Simulation summary

Ge2HfO8Zr (Amm2, orthorhombic)
functional: PBEsol
atomic volume: 10.5 Å3/atom

GeO8Si3 (P321, trigonal), P321 ordering, 50% unlike pairs
functional: WC
theoretical band gap: 4.84 eV